First-principles data

| Compound | Space group | Method | Result |
|---|---|---|---|
| monoclinic BaPdP | P21/c, No. 14 | r2SCAN+rVV10 shifted to the HSE06 gap | index of refraction at 589 nm for light polarized 5° from the c-axis 2.09; index of refraction along b at a wavelength of 589 nm 2.63; principal refractive index at 589 nm (axis close to the bc-plane normal) 3.43 |
| rhombohedral RbTl2YCl6 | R3, No. 146 | r2SCAN+rVV10 shifted to the HSE06 gap | ordinary refractive index at 589 nm 1.84; refractive index n in the crystallographic c direction at λ = 589 nm 1.81 |
| trigonal AcGeMoO6 | P312, No. 149 | r2SCAN+U shifted to the HSE06 gap | ordinary refractive index at 589 nm 2.25; refractive index n in the crystallographic c direction at λ = 589 nm 2.15 |
| monoclinic K3Na2RhF9 | C2/m, No. 12 | r2SCAN shifted to the HSE06 gap | refractive index n at 19° from [100] (λ = 589 nm) 1.48; refractive index at 589 nm in a direction 3° from the b axis 1.55; index of refraction at 589 nm for light polarized 20° from the c-axis 1.63 |
| tetragonal Ba4BiAsO | I4mm, No. 107 | r2SCAN shifted to the HSE06 gap + SOC | ordinary refractive index at 589 nm 3.36; refractive index n in the crystallographic c direction at λ = 589 nm 3.59 |
| trigonal RbTlSrCl6 | P-31c, No. 163 | r2SCAN+rVV10 shifted to the HSE06 gap | ordinary refractive index at 589 nm 1.75; refractive index n in the crystallographic c direction at λ = 589 nm 1.73 |
| C6H6Cl2CuN4 | P-1 | r2SCAN+rVV10 shifted to the HSE06 gap | refractive index n at 19° from [100] (λ = 589 nm) 1.56; index of refraction at 589 nm for light polarized 30° from the c-axis 1.83; refractive index at 589 nm in a direction 53° from the b axis 2.02 |
| KNbTeO6 | Ima2 | r2SCAN shifted to the HSE06 gap | refractive index at 589 nm for light polarized along a 1.89; index of refraction along b at a wavelength of 589 nm 1.93; refractive index n in the crystallographic c direction at λ = 589 nm 1.99 |